{"formula": "triclinic TlIn2TiBr6", "sg": "P-1, #2", "xc": "r2SCAN+U+rVV10", "ΔE_hull [meV per atom]": 39, "ρ [g/cc]": 4.83, "SOC-corrected formation energy [eV/atom]": -1.004}
{"formula": "tetragonal Fe3Ni", "sg": "I4/mmm, #139", "xc": "r2SCAN", "average Fe Bader charge [e]": 0.15, "average Ni Bader charge [e]": -0.46}